{"formula": "La3InO6", "sg": "Cmc21", "xc": "DFT (r2SCAN)", "elastic constant (C11) [GPa]": 186, "elastic constant (C12) [GPa]": 74.5, "elastic constant (C13) [GPa]": 83.7, "elastic constant (C22) [GPa]": 187, "elastic constant (C23) [GPa]": 78.8, "elastic constant (C33) [GPa]": 233}